First-principles data

According to r2SCAN, a (1 0 1)-oriented ScMo2Al4 surface (space group I4/mmm) has an E_surf of 1.88 J m-2.
According to r2SCAN, the (001) surface of Y4SiSe3 (space group I4/mmm) has an E_surf of 0.70 J m-2.
At the r2SCAN+rVV10 level, a (2 0 1)-oriented CuSbTe surface (space group C2/m) shows an E_surf of 0.34 J m-2.
According to r2SCAN, a (0 1 0)-oriented Fe8Ni surface (space group C2/m) has an E_surf of 2.52 J m-2.
According to r2SCAN+rVV10, a (0001)-oriented CdAl4Sb4S surface (space group R3m) (remark: may be polar) has an E_surf of 0.90 J m-2.
According to r2SCAN, the (110) surface of W15FeB16 (space group C2) has an E_surf of 2.99 J m-2.
According to r2SCAN, a (0 0 1)-oriented SrPdCu surface (space group Imma) has an E_surf of 0.76 J m-2.
At the RPBE level, a (-1 2 1)-oriented LiNi4Cu7 surface (space group P-1) (treated as non-magnetic) shows an E_surf of 1.26 J m-2.
According to r2SCAN, a (10-11)-oriented InAsF6 surface (space group R-3) (remark: perhaps lowered by a distortion) has an E_surf of 0.58 J m-2.
At the r2SCAN level, a (0 2 1)-oriented Zn8WTe7O32 surface (space group C2) shows an E_surf of 0.83 J m-2.
At the r2SCAN+rVV10 level, a (4 0 1)-oriented Bi3Te2S2 surface (space group C2/m) shows an E_surf of 0.22 J m-2.
At the r2SCAN level, the (100) surface of CuSi2Sb3 (space group Cc) shows an E_surf of 0.66 J m-2.
According to r2SCAN, the (111) surface of ReGaGe (space group P4/nmm) has an E_surf of 2.01 J m-2.
According to r2SCAN, a (10-11)-oriented SrMg2(PO4)2 surface (space group P-3) has an E_surf of 0.54 J m-2.
At the r2SCAN level, the (114) surface of Pd4Cu3Si (space group I4/mmm) shows an E_surf of 1.50 J m-2.
At the r2SCAN level, the (101) surface of ZrPdSb (space group Pnma) shows an E_surf of 1.20 J m-2.
According to r2SCAN, the (0001) surface of Nd3MgIn2 (space group P-3m1) has an E_surf of 1.02 J m-2.
At the PBEsol level, a (0 0 1)-oriented Ta4Ni9Cu3 surface (space group Pmm2) (treated as non-magnetic) shows an E_surf of 2.39 J m-2.
According to r2SCAN, the (110) surface of Zr2PtSi2 (space group Immm) has an E_surf of 2.04 J m-2.
According to r2SCAN, the (20-1) surface of Zr2NiCu (space group P21/m) (no spin) has an E_surf of 1.87 J m-2.
At the r2SCAN level, a (2 0 -1)-oriented Zr3Ga3Al surface (space group C2/m) shows an E_surf of 1.68 J m-2.
At the r2SCAN+U level, a (1 0 0)-oriented CrZrSbO6 surface (space group P42nm) shows an E_surf of 1.48 J m-2.
At the r2SCAN+rVV10 level, a (1 1 0)-oriented Sr5In2Bi6 surface (space group Pbam) shows an E_surf of 0.64 J m-2.
According to r2SCAN, a (1 1 -2)-oriented KAg15Al16Te8Se24 surface (space group P1) has an E_surf of 0.40 J m-2.